Simulation summary

compound	symmetry	case	theory	surface energy per unit area [J m-2]
Pm3Er	P63/mmc	(10-11) surface	r2SCAN	0.96
β′-AgZn	Pm-3m	(110) surface	r2SCAN	0.99